Simulation summary

According to WC, ScTiMn4 [F-43m] (spins tetrahedral) has a density of states within about 0.2 eV of the Fermi energy of 1.487 states/eV per atom and a largest local magnetic moment (spin contribution) of 0.005 Bohr magnetons.
According to r2SCAN meta-GGA, monoclinic HfTa4C3N [Cm] (-0.5% [100] uniaxial strain) has a density of states within about 0.2 eV of the Fermi energy of 0.408 states/eV per atom, an E_strained − E_unstrained of 0.411 meV atom⁻¹ and a uniaxial normal stress (compression negative) of -1.939 GPa.
According to SCAN, trigonal NiAuAl4 [P3m1] (remark: doubtful) has a density of states within about 0.2 eV of the Fermi energy of 0.328 states/eV per atom.
At the r2SCAN meta-GGA level, monoclinic Ta2NiAs [P21/m] (-1% (100) biaxial strain) shows a density of states within about 0.2 eV of the Fermi energy of 0.461 states/eV per atom, an E_strained − E_unstrained of 2.991 meV atom⁻¹ and a mean in-plane stress σ_∥ (positive = tensile) of -3.147 GPa.
At the r2SCAN meta-GGA level, orthorhombic Fe2YO [Imma] shows a density of states within about 0.2 eV of the Fermi energy of 0.626 states/eV per atom, a spin polarisation near the Fermi level of 23.54 % and a largest local magnetic moment (spin contribution) of 2.178 Bohr magnetons.
According to r2SCAN meta-GGA, PtGe4S3Te2 [I4mm] has a density of states within about 0.2 eV of the Fermi energy of 0.315 states/eV per atom.
According to LAK, tetragonal CaCo2Ga2 [I4/mmm] (same cell size and shape as CaCo2Si2) has a density of states within about 0.2 eV of the Fermi energy of 0.583 states/eV per atom.
According to OFR2, monoclinic HfTaW2C4 [C2/m] (+0.8% (001) biaxial strain) has a density of states within about 0.2 eV of the Fermi energy of 0.228 states/eV per atom, an E_strained − E_unstrained of 2.763 meV atom⁻¹ and a mean in-plane stress σ_∥ (positive = tensile) of 5.566 GPa.
According to OFR2, monoclinic ordered Ba0.5Ca0.5N2 [C2] (under +4.5% shear between [001] and [010]) has a density of states within about 0.2 eV of the Fermi energy of 0.459 states/eV per atom.
According to PBEsol+D3(BJ), orthorhombic Mg2Si3 [Pnnm] (remark: doubtful) has a density of states within about 0.2 eV of the Fermi energy of 0.444 states/eV per atom.
At the DFT (PBEsol) level, tetragonal Cs2AgGeBr5Cl [I4mm] (same cell size and shape as Cs2AgPbBr5Cl) shows a density of states within about 0.2 eV of the Fermi energy of 0.148 states/eV per atom, a single-crystal elastic constant C11 of 27.06 GPa, a single-crystal elastic constant C12 of 9.53 GPa, a single-crystal elastic constant C13 of 11.16 GPa, a single-crystal elastic constant C33 of -0.06 GPa and a single-crystal elastic constant C44 of 9.46 GPa.
According to DFT-LDA, TaRuCo2 [I4/mmm] (+0.8% biaxial strain in the (001) plane) has a density of states within about 0.2 eV of the Fermi energy of 0.893 states/eV per atom and an average v_F of 2.810 10⁵ m/s.
At the HSE06 hybrid DFT level, YPd2Zn3 [P6/mmm] (on the lattice of YPd2Al3) shows a density of states within about 0.2 eV of the Fermi energy of 0.468 states/eV per atom.
At the DFT-LDA level, MnPdSeS3 [Cm] (on the lattice of MnNiSeS3) shows a density of states within about 0.2 eV of the Fermi energy of 0.445 states/eV per atom, a spin polarisation near the Fermi level of -27.41 % and a largest local magnetic moment (spin contribution) of 2.453 Bohr magnetons.
At the DFT-LDA level, hexagonal HfTaSi [P-62m] (same cell size and shape as HfMoSi) shows a density of states within about 0.2 eV of the Fermi energy of 0.884 states/eV per atom.
At the HSE06 hybrid DFT level, tetragonal Nb3VRh4 [I4/mmm] shows a density of states within about 0.2 eV of the Fermi energy of 0.709 states/eV per atom.